titanium mononitride (TiN) in #225 (in compression along [100], other stresses relaxed) was studied in DFT (r2SCAN) (remark: past the first instability in r2SCAN), where its smallest titanium–nitrogen separation at maximum stress between atoms that were neighbours at zero strain equals 1.48 Å and its longest Ti-N distance at maximum stress among pairs that are neighbours in the undeformed lattice equals 2.42 Å.